Computed values

Calculations on a Si dangling bond with O_3 back-bonding and an added H, near the SiO₂-on-Si(110) interface of model 2 (3.5 Å deep in a-SiO₂, measured from interface 1) with DFT (r2SCAN) (remark: one site in one model; a lower structure may be missing; the same calculation in HSE06 missed its lab check) yield a passivation energy relative to H₂ molecules (negative if exothermic) with the Fermi level at Si midgap of -1.77 eV.

Calculations on O on C's site with added H near the interface of nitrided SiO2 on the polar faces of 4H-SiC (interface 1 of nitrided SiO₂ on Si-face 4H-SiC (0001), 3.3 Å into the 4H-SiC) with HISS (remark: one site in one model; not checked against measurements) yield an energy change on passivation with the atomic chemical potential set by H₂ molecules and the Fermi level at the center of the 4H-SiC bandgap (negative if energy is released) of 0.18 eV.

With DFT (r2SCAN), we obtain for an N vacancy with added 2 H near the interface of Al2O3 on GaN(0001) (4.1 Å into the GaN from interface 1, the Ga face, (0001), of GaN against Al2O3) (remark: one site in one model; not checked against measurements) an energy of reaction for passivation, with the atomic chemical potential fixed by H₂ molecules and E_F at the centre of the GaN band gap (negative if energy is released) of 0.08 eV.

Calculations on C on N's site with added H near the interface of Si3N4 on the polar faces of GaN (d = 6.0 Å into GaN, interface 2: N-polar GaN(0001̄)/Si₃N₄) with HISS (remark: one site in one model; not checked against measurements) yield an energy of reaction for passivation, with the atomic chemical potential fixed by H₂ molecules and E_F at the centre of the GaN band gap (negative if energy is released) of -0.25 eV.